crystal; space group; case; functional; remark; result
the reaction Ru(C2H5)Cp(CO)2* → Ru(C2H5)Cp(CO)* + CO* on Ru(10-15) precovered with 8.9 CO per nm²; -; 1.69 nm² cell; r2SCAN+rVV10//rev-vdW-DF2; "the same calculation in rev-vdW-DF2 missed its lab check on clean surfaces' barriers; any barrier to entering the layer is left out"; apparent activation energy relative to the gas-phase reactant -2.21 eV
heavily Cl-doped In2O3 (Ia-3) with 1.04% substitution on the O sublattice (4.8×10²⁰ cm⁻³); -; neutral dopants on a regular lattice, r2SCAN cell of the dopant-free crystal, SOC off; TASK on r2SCAN geometries; not checked against measurements; "doping-induced shift of the lowest VBM-derived level -0.145 eV; spectral weight w of the lowest-lying state split from the VB edge 11 %; energy shift upon doping of the second-lowest component of the split valence band maximum -0.003 eV; share of the valence-band-edge spectral weight in the second-lowest split level 87 %"
the reaction Ir(CH2CHCH2)3* → Ir(CH2CHCH2)2(CH2CCH2)* + H* on Ir(111) precovered with 3.1 CH2CHCH2 per nm²; -; 1.61 nm² cell; rev-vdW-DF2; -; "transition-state C–H bond length for the bond being broken 1.66 Å; imaginary frequency of the transition state (magnitude, rigid slab) 401 1/cm; transition-state net Bader charge of the adsorbate -0.01 e; zero-point energy correction to the forward activation energy -0.16 eV"
alpha-aluminum oxide; R-3c; Va_O-Y_Al pair, most stable geometry for each charge state; HSE06; "the supercell may bias an open shell's anisotropy; not checked against measurements"; "minimum eigenvalue of the elastic dipole tensor P(q = +1), electron chemical potential at the VBM (positive for a defect that expands the host) 12.3 eV; middle principal elastic dipole moment at charge +1, Fermi level at VBM (sign convention: positive expands the crystal) 15.7 eV; maximum principal elastic dipole, charge +1, EF − E_VBM = 0 (positive for expansion) 18.2 eV"
gas-phase formation of TaH3Cl2 and SiH3Cl from TaH2Cl3 and SiH4 via ligand exchange; -; -; transition-state theory with Eckart tunneling on ωB97M-V//ωB97X-D3(BJ); not checked against measurements; "log10 of the reaction efficiency k/k_coll at 100 °C in the high-pressure limit -15.1; log10 of the reaction efficiency k/k_coll at 200 °C in the high-pressure limit -12.8; log10 of the reaction efficiency k/k_coll at 300 °C in the high-pressure limit -11.3; log10 of the reaction efficiency k/k_coll at 400 °C in the high-pressure limit -10.2"
reaction Ti(N(CH3)2)2Cl2* + H* → Ti(N(CH3)2)Cl2* + HN(CH3)2* on Si/Ti-terminated Ti5Si3(0001); -; -; r2SCAN+rVV10//rev-vdW-DF2; "the same calculation in rev-vdW-DF2 missed its lab check; run without spin, with rev-vdW-DF2's change with spin added; the program warned about an electronic state; the barrier may be far too high, as the path may not begin at the reactant's lowest pose"; activation energy relative to the separately adsorbed reactants 2.25 eV
a-InGaZnO (In:Ga:Zn = 4:1:1); -; "O atom (bonded to 2 In and 2 Zn; 3.33 Å from the defect) at interstitial H (charge +1; as a hydroxyl; nearest metals In at 2.5 Å, Zn at 2.5 Å, In at 2.6 Å, In at 2.8 Å and In at 3.0 Å)"; LAK on r2SCAN geometries; "such values missed their lab check; a learned potential made the glass"; ¹⁷O QCC (C_Q) 2.73 MHz
initial complex formed between Hf(NH2)Cl3 and NH3 in the gas phase before protolytic cleavage to Hf(NH2)2Cl2 and HCl; -; singlet state; r2SCAN-D4//ωB97X-D3(BJ); not checked against measurements; H − H(separated reactants) at 298 K -89.1 kJ/mol